First-principles data

| compound | space group | functional | remark | energy of formation [eV per atom] |
|---|---|---|---|---|
| In2ScAlO6 | P4/mmm | DFT-r2SCAN | doubtful: it includes the strain energy of another functional's geometry | -2.0 |
| GaAlNAs | R3m | rev-vdW-DF2 | - | -0.1 |
| Pt7GeSi | P3m1 | MACE-MPA-0 (machine-learned potential) | - | -0.2 |
| Co2NiSi3 | P-3m1 | DFT-PBE | - | -0.4 |
| LiFe6P4 | P-6m2 | DFT (LDA) | doubtful: it relaxed to a cell whose proportions differ from the given one's by over 8% | -0.7 |
| TaBGe2 | R3m | PET-OMat-S (machine-learned potential) | - | 0.2 |
| Ru2Pt | Immm | SevenNet-l3i5 (machine-learned potential) | - | 0.0 |
| Hf2S2SeTe | P3m1 | MACE-MPA-0 (machine-learned potential) | doubtful: it includes the strain energy of another functional's geometry | -1.2 |
| Pb4MoWCr2O12 | I4/mmm | DFT (LDA) | not the ground state | -2.0 |
| Ag2AuSn | Pm | DFT-r2SCAN | doubtful: it includes the strain energy of another functional's geometry | 0.0 |
| Mg3BiPAs2 | P-6m2 | DFT-PBE | - | -0.2 |
| CsLiNb2Se6 | R32 | MACE-MPA-0 (machine-learned potential) | - | -0.7 |
| Ni2AuGe | Fm-3m | DFT-PBEsol | - | -0.1 |
| Ca2TiSnO6 | I4/m | MACE-MPA-0 (machine-learned potential) | - | -2.8 |
| TlCu2Br3 | Cmcm | DFT-r2SCAN | - | -0.7 |
| Ba2ZrPbO6 | P4/mmm | MACE-MPA-0 (machine-learned potential) | - | -2.6 |
| Pb3Mg3S2Se4 | P4mm | DFT-PBE | - | -0.8 |
| KAuH2O2 | Pm | PBE+D3(BJ) | doubtful: it includes the strain energy of another functional's geometry | -0.8 |
| CdZnNI | R3m | SCAN | doubtful: it includes the strain energy of another functional's geometry | 0.1 |
| LaFeAl2O6 | I-42m | DFT-PBEsol | not the ground state | -2.6 |
| WTaS2Se2 | P-3m1 | PBE+D3(BJ) | - | -0.8 |
| Tb2CrSi3 | P63/mmc | DFT-PBE | - | -0.5 |
| BaZrPt4 | F-43m | PET-OMat-S (machine-learned potential) | - | -0.5 |
| SnAl7 | P4/mmm | DFT-r2SCAN | - | 0.1 |
| CrFeSeTe | P3m1 | DFT (LDA) | doubtful: it includes the strain energy of another functional's geometry | 0.1 |
| Ba2SbVO6 | P4/mmm | DFT-PBE | - | -2.3 |
| GeBi3SbSe7 | P3m1 | optB88-vdW | doubtful: it includes the strain energy of another functional's geometry | -0.3 |
| TaNbW2S8 | P1 | DFT-r2SCAN | doubtful: it includes the strain energy of another functional's geometry | -1.1 |
| InGa2AlSe6 | R3 | DFT (LDA) | - | -0.5 |
| YPt2AlP | P4/nmm | DFT (LDA) | doubtful: it includes the strain energy of another functional's geometry | -1.1 |
| triiron boride | Cmcm | PET-OMat-S (machine-learned potential) | - | -0.2 |
| HZO | P-4m2 | SCAN | - | -3.9 |